Calculated properties

With DFT-PBEsol, we obtain for substitutional I on the Se site (ISe) (next to 2 Cd and 2 Mg) in MgCd₂SeTe₂ (space group P1) (1 in 6) a substitution energy of 1.06 eV.
Calculations on a neutral O interstitial in Ta3Pt (space group Pm-3n) (32-atom cell, Ta-rich) with hybrid DFT (HSE06) (remark: doubtful: it includes the strain energy of another functional's geometry) yield a formation energy of -2.25 eV.